Calculated properties

crystal	case	functional	remark	result
amorphous oxide of In and Zn in the atomic ratio 2:1	O atom (bonded to 2 In and 1 Zn; to 3 In and 1 Zn without the defect; 1.89 Å from the defect) at an O vacancy (charge +2; the missing O was bonded to 2 In and 1 Zn; nearest metals In at 2.1 Å, Zn at 2.4 Å, In at 3.0 Å, Zn at 3.0 Å and In at 3.2 Å)	LAK on r2SCAN geometries	such values missed their lab check; a learned potential made the glass; includes a lasting rearrangement of the glass	quadrupole coupling C_Q of ¹⁷O 3.02 MHz
amorphous oxide of Ga and Zn in the atomic ratio 1:1	O atom (bonded to 3 Ga and 1 Zn at 1.89 to 2.15 Å), melt-quench model no. 8, without defects	LAK on r2SCAN geometries	such values missed their lab check; a learned potential made the glass	quadrupole coupling C_Q of ¹⁷O -2.90 MHz
amorphous oxide of In and Zn in the atomic ratio 5:1	O atom (bonded to 3 In; 3.29 Å from the defect) at an O vacancy (charge +2; the missing O was bonded to 3 In; nearest metals In at 2.2 Å, In at 2.4 Å, In at 2.7 Å, Zn at 2.9 Å and In at 3.4 Å)	LAK on r2SCAN geometries	such values missed their lab check; a learned potential made the glass	quadrupole coupling C_Q of ¹⁷O 4.13 MHz
amorphous oxide of Ga and Zn in the atomic ratio 5:1	O atom (bonded to 3 Ga at 1.84 to 1.99 Å), melt-quench model no. 4, without defects	LAK on r2SCAN geometries	such values missed their lab check; a learned potential made the glass	quadrupole coupling C_Q of ¹⁷O 5.06 MHz
amorphous oxide of In and Ga in the atomic ratio 1:1	O atom (bonded to 2 In and 1 Ga; 2.83 Å from the defect) at an O vacancy holding two H (charge +2; as one H on metal and a hydroxyl; the missing O was bonded to 3 In and 1 Ga; nearest metals In at 2.0 Å, In at 2.2 Å, Ga at 2.4 Å, In at 2.8 Å and In at 3.8 Å)	r2SCAN	such values missed their lab check; a learned potential made the glass	quadrupole coupling C_Q of ¹⁷O 5.25 MHz; field-gradient asymmetry η 0.51
amorphous InGaZnO4	O atom (bonded to 2 In, 1 Ga and 1 Zn; 2.65 Å from the defect) at an O vacancy holding one H (charge -1; as H on metal; the missing O was bonded to 1 Ga and 3 Zn; nearest metals Zn at 1.6 Å, Zn at 1.8 Å, Ga at 1.9 Å, Zn at 2.0 Å and In at 3.4 Å)	HSE06 on r2SCAN geometries	such values missed their lab check; a learned potential made the glass; metals trap two of the electrons, and in HSE06 such forms are almost never as stable as charge +1	quadrupole coupling C_Q of ¹⁷O 1.70 MHz
amorphous 3:1:1 indium-gallium-zinc oxide	O atom (bonded to 2 In and 1 Ga at 1.89 to 2.20 Å), melt-quench model no. 6, without defects	LAK on r2SCAN geometries	such values missed their lab check; a learned potential made the glass	quadrupole coupling C_Q of ¹⁷O 6.03 MHz
amorphous oxide of In and Zn in the atomic ratio 1:1	O atom (bonded to 3 In and 1 Zn; 3.32 Å from the defect) at interstitial H (charge +1; as a hydroxyl; nearest metals In at 2.6 Å, In at 2.7 Å, In at 2.7 Å, In at 2.8 Å and In at 2.9 Å)	HSE06 on r2SCAN geometries	such values missed their lab check; a learned potential made the glass	quadrupole coupling C_Q of ¹⁷O -2.14 MHz
amorphous 1:4:1 indium-gallium-zinc oxide	O atom (bonded to 1 In and 2 Ga; 2.72 Å from the defect) at an O vacancy holding one H (charge -1; as H on metal; the missing O was bonded to 1 In and 2 Ga; nearest metals Ga at 1.8 Å, Ga at 2.0 Å, In at 2.5 Å, Zn at 3.3 Å and Ga at 3.4 Å)	r2SCAN	such values missed their lab check; a learned potential made the glass; it may ionize in a larger cell; metals trap two of the electrons, and in HSE06 such forms are almost never as stable as charge +1	quadrupole coupling C_Q of ¹⁷O 5.14 MHz; field-gradient asymmetry η 0.31
amorphous 3:2:1 indium-gallium-zinc oxide	O atom (bonded to 3 In and 1 Zn; 1.65 Å from the defect) at interstitial H (charge +1; as a hydroxyl; nearest metals Ga at 2.4 Å, Zn at 2.4 Å, Zn at 2.6 Å, In at 2.6 Å and In at 2.7 Å)	r2SCAN	such values missed their lab check; a learned potential made the glass	quadrupole coupling C_Q of ¹⁷O 4.60 MHz; field-gradient asymmetry η 0.66
amorphous Ga-Zn oxide (Ga:Zn = 1:2)	O atom (bonded to 2 Ga and 1 Zn; 3.28 Å from the defect) at interstitial H (charge -1; as H on metal; nearest metals Zn at 1.6 Å, Zn at 2.0 Å, Zn at 2.7 Å, Zn at 2.9 Å and Zn at 3.0 Å)	r2SCAN	such values missed their lab check; a learned potential made the glass; usually not the lowest form at this charge; includes a lasting rearrangement of the glass	quadrupole coupling C_Q of ¹⁷O 5.54 MHz; field-gradient asymmetry η 0.24
amorphous 1:3:6 indium-gallium-zinc oxide	O atom (bonded to 1 Ga and 3 Zn; 2.59 Å from the defect) at an O vacancy holding one H (charge -1; as H on metal; the missing O was bonded to 1 In, 1 Ga and 2 Zn; nearest metals Zn at 1.9 Å, Zn at 2.0 Å, Ga at 2.0 Å, In at 2.2 Å and Zn at 2.8 Å)	r2SCAN	such values missed their lab check; a learned potential made the glass; it may ionize in a larger cell; metals trap two of the electrons, and in HSE06 such forms are almost never as stable as charge +1	quadrupole coupling C_Q of ¹⁷O -1.88 MHz; field-gradient asymmetry η 0.85
amorphous 2:1:3 indium-gallium-zinc oxide	O atom (bonded to 2 In, 1 Ga and 1 Zn; 3.63 Å from the defect) at interstitial H (charge +1; as a hydroxyl; nearest metals Ga at 2.4 Å, In at 2.5 Å, Zn at 2.6 Å, Zn at 2.7 Å and In at 3.2 Å)	r2SCAN	such values missed their lab check; a learned potential made the glass; includes a lasting rearrangement of the glass	quadrupole coupling C_Q of ¹⁷O 2.39 MHz; field-gradient asymmetry η 0.17
amorphous oxide of Ga and Zn in the atomic ratio 2:1	O atom (bonded to 4 Zn at 1.89 to 2.07 Å), melt-quench model no. 7, without defects	LAK on r2SCAN geometries	such values missed their lab check; a learned potential made the glass	quadrupole coupling C_Q of ¹⁷O -3.44 MHz
amorphous oxide of In and Zn in the atomic ratio 1:2	O atom (bonded to 4 In; 2.63 Å from the defect) at an O vacancy holding one H (charge -1; as H on metal; the missing O was bonded to 2 In and 2 Zn; nearest metals Zn at 1.9 Å, In at 2.1 Å, In at 2.3 Å, Zn at 2.7 Å and Zn at 3.2 Å)	HSE06 on r2SCAN geometries	such values missed their lab check; a learned potential made the glass; it may ionize in a larger cell; metals trap two of the electrons, and in HSE06 such forms are almost never as stable as charge +1	quadrupole coupling C_Q of ¹⁷O 2.49 MHz
amorphous In-Ga-Zn oxide (In:Ga:Zn = 5:1:6)	O atom (bonded to 2 In and 2 Zn; 3.54 Å from the defect) at an O vacancy holding one H (charge -1; as H on metal; the missing O was bonded to 2 In and 1 Ga; nearest metals Ga at 1.6 Å, In at 1.7 Å, In at 2.4 Å, Zn at 3.3 Å and Zn at 3.7 Å)	HSE06 on r2SCAN geometries	such values missed their lab check; a learned potential made the glass; it may ionize in a larger cell; metals trap two of the electrons, and in HSE06 such forms are almost never as stable as charge +1	quadrupole coupling C_Q of ¹⁷O 2.90 MHz
amorphous 3:1:2 indium-gallium-zinc oxide	O atom (bonded to 2 In, 1 Ga and 1 Zn; 3.91 Å from the defect) at interstitial H (charge +1; as a hydroxyl; nearest metals Zn at 2.4 Å, Zn at 2.5 Å, Zn at 2.7 Å, Zn at 2.8 Å and Ga at 3.1 Å)	HSE06 on r2SCAN geometries	such values missed their lab check; a learned potential made the glass; the sign means little, as η is near 1	quadrupole coupling C_Q of ¹⁷O -3.33 MHz
amorphous 4:1:1 indium-gallium-zinc oxide	O atom (bonded to 4 In; 3.16 Å from the defect) at an O vacancy (charge +2; the missing O was bonded to 3 In; nearest metals In at 2.3 Å, In at 2.4 Å, In at 2.8 Å, In at 3.6 Å and In at 3.6 Å)	r2SCAN	such values missed their lab check; a learned potential made the glass; includes a lasting rearrangement of the glass	quadrupole coupling C_Q of ¹⁷O 2.30 MHz; field-gradient asymmetry η 0.75
amorphous 2:3:1 indium-gallium-zinc oxide	O atom (bonded to 4 In; 2.98 Å from the defect) at an O vacancy (charge +2; the missing O was bonded to 1 In and 2 Ga; nearest metals Ga at 2.0 Å, In at 2.0 Å, Ga at 3.0 Å, Ga at 3.1 Å and Ga at 3.5 Å)	r2SCAN	such values missed their lab check; a learned potential made the glass; the sign means little, as η is near 1	quadrupole coupling C_Q of ¹⁷O 2.85 MHz; field-gradient asymmetry η 0.99
amorphous oxide of In and Ga in the atomic ratio 1:5	O atom (bonded to 1 In and 2 Ga; 3.37 Å from the defect) at an O vacancy (charge 0; the missing O was bonded to 1 In and 2 Ga; nearest metals Ga at 1.6 Å, Ga at 2.1 Å, In at 2.2 Å, Ga at 3.0 Å and Ga at 3.3 Å)	HSE06 on r2SCAN geometries	such values missed their lab check; a learned potential made the glass	quadrupole coupling C_Q of ¹⁷O 5.23 MHz
amorphous 1:2:1 indium-gallium-zinc oxide	O atom (bonded to 1 In and 2 Ga; 3.92 Å from the defect) at interstitial H (charge +1; as a hydroxyl; nearest metals Ga at 2.4 Å, Ga at 2.5 Å, In at 2.6 Å, Ga at 2.7 Å and In at 3.0 Å)	LAK on r2SCAN geometries	such values missed their lab check; a learned potential made the glass	quadrupole coupling C_Q of ¹⁷O 5.61 MHz
amorphous In-Ga-Zn oxide (In:Ga:Zn = 2:1:2)	O atom (bonded to 1 In, 1 Ga and 1 Zn; 3.43 Å from the defect) at interstitial H (charge -1; as H on metal; nearest metals In at 1.8 Å, In at 2.2 Å, Ga at 2.7 Å, Zn at 2.8 Å and Ga at 2.9 Å)	HSE06 on r2SCAN geometries	such values missed their lab check; a learned potential made the glass; usually not the lowest form at this charge	quadrupole coupling C_Q of ¹⁷O 3.81 MHz
amorphous Ga-Zn oxide (Ga:Zn = 1:5)	O atom (bonded to 1 Ga and 3 Zn; 3.74 Å from the defect) at an O vacancy holding two H (charge 0; as two H on metals; the missing O was bonded to 1 Ga and 3 Zn; nearest metals Ga at 1.8 Å, Zn at 2.0 Å, Zn at 2.7 Å, Zn at 2.8 Å and Zn at 3.1 Å)	LAK on r2SCAN geometries	such values missed their lab check; a learned potential made the glass	quadrupole coupling C_Q of ¹⁷O 2.25 MHz
amorphous In-Ga oxide (In:Ga = 2:1)	O atom (bonded to 2 In and 1 Ga at 1.83 to 2.15 Å), defect-free, quenched sample 3	LAK on r2SCAN geometries	such values missed their lab check; a learned potential made the glass	quadrupole coupling C_Q of ¹⁷O 3.48 MHz
amorphous In2O3	O atom (bonded to 4 In; 2.68 Å from the defect) at an O vacancy (charge +2; the missing O was bonded to 4 In; nearest metals In at 2.4 Å, In at 2.4 Å, In at 2.4 Å, In at 2.5 Å and In at 3.1 Å)	HSE06 on r2SCAN geometries	such values missed their lab check; a learned potential made the glass	quadrupole coupling C_Q of ¹⁷O 1.90 MHz
amorphous oxide of In and Ga in the atomic ratio 3:1	O atom (of a hydroxyl; neighbours Ga at 2.11 Å (which has 6 O), In at 2.27 Å (6 O), In at 2.57 Å (6 O); H at 0.974 Å; 0.97 Å from the defect) at interstitial H (charge +1; as a hydroxyl; nearest metals Ga at 2.4 Å, In at 2.6 Å, In at 2.7 Å, In at 2.8 Å and In at 3.1 Å)	LAK on r2SCAN geometries	such values missed their lab check; a learned potential made the glass	quadrupole coupling C_Q of ¹⁷O -6.17 MHz; field-gradient asymmetry η 0.29